When cubic CuTa3(111) (space group Pm-3m, #221) (7.0 Å film) is calculated with PW91 (remark: doubtful: it includes the strain energy of another functional's geometry), the surface energy is 2.41 J/m2.